Computed values

When Sn4SSeTe2 in R-3m (at 3 GPa) is calculated with PET-OMat-S (machine-learned potential), the volume is 27.7 Å³/atom.